r2SCAN+rVV10 gives Si(OEt)4 adsorbed on bare Ge(100), with buckled dimers (p(2×2)) (molecular adsorption, coverage 0.78 nm⁻²) a shortest O-Ge bond length between adsorbate and surface of 2.11 Å, a largest-magnitude change in Si-O bond length on adsorption (signed) of 0.060 Å and a largest-magnitude change in C-O bond length on adsorption (signed) of 0.045 Å.